We ran DFT (LDA) on GeGa3SbS7 (P3m1, #156) and found that its mean atomic volume is 18.8 Å^3/atom.
We ran SevenNet-0 (machine-learned potential) on In2GaAlO6 (R3) and found that its mean atomic volume is 11.3 Å^3/atom.